DFT results

Task: estimate the PET-MAD-S 1.6 (machine-learned potential) result for ordered Mg0.25Zn0.75Se0.5Te0.5 (Cm, no. 8).
Answer: G_Hill 22.09 GPa, polycrystalline Young's modulus (Hill) 57.38 GPa and ν_VRH 0.299

Q: What does MACE-MPA-0 (machine-learned potential) give for Bi2O5Sn (Cmc2_1, no. 36)?
A: The formation energy from the elements is -1.49 eV per atom.

Task: estimate the GGA-PBEsol result for the (100) surface of PdAu2Zn6 (C2/m) (12.5 Å film).
Answer: work function 4.35 eV

Q: What does HSE06 give for the (11-20) surface of V2ZnN (R-3m) (4.3 Å film)?
A: The near-Fermi-level density of states (DOS, window half-width ≈ 0.2 eV) is 0.440 states/eV per atom.

Q: What does OFR2 give for a neutral Vac_{In} center (site 2 of 4) in AsIn6N2P3 (Cm, no. 8) (36-site supercell) (remark: doubtful: the moment doesn't fit the electron count, so bands are partly filled on this k-mesh)?
A: The calculated energy of the lowest unoccupied state relative to the highest occupied state is 0.000 eV.

Q: What does r²SCAN give for a Si_{Sb} center in InPd2Sb (P-6m2, no. 187) (1/8 substitution)?
A: The near-Fermi-level density of states (DOS, window half-width ≈ 0.4 eV) is 0.458 states/eV per atom.

Q: What does rev-vdW-DF2 give for a 2D form of Se10Sn2Ti2Zr (C2/m, no. 12) (1-layer slab) (remark: doubtful: the gap is so narrow that the bands may be crossed or inverted)?
A: The calculated min. direct gap is 0.274 eV.

Q: What does LDA give for a neutral Ge_{Te} center (site 10 of 10) in Bi3Ge4InTe10 (Pm, no. 6) (36-site supercell) (remark: doubtful: the average over energy may be far from the value at the Fermi level itself, and can even change the other way)?
A: The near-Fermi-level density of states (DOS, window half-width ≈ 0.4 eV) is 0.301 states/eV per atom.

Q: What does vdW-DF-cx give for a neutral S vacancy (site 1 of 3) in CaBiBS4 (P-1) (28-atom cell, from the pure elements)?
A: The energy of formation is 3.22 eV.

Q: What does HISS give for Ag6SnZn6 (C2/m, no. 12)?
A: The near-Fermi-level density of states (DOS, window half-width ≈ 0.4 eV) is 0.210 states/eV per atom.

Task: estimate the GGA-PBEsol result for IrNb3Pt2 (P4/mmm, no. 123).
Answer: near-Fermi-level density of states (DOS, window half-width ≈ 0.2 eV) 0.656 states/eV per atom, G_Hill 128.2 GPa, polycrystalline Young's modulus (Hill) 331.1 GPa, single-crystal elastic constant C11 486.1 GPa, single-crystal elastic constant C12 115.2 GPa and single-crystal elastic constant C13 176.2 GPa

Q: What does HSE06 give for HfMn4P2 (P42/mnm)?
A: The near-Fermi-level density of states (DOS, window half-width ≈ 0.4 eV) is 0.430 states/eV per atom.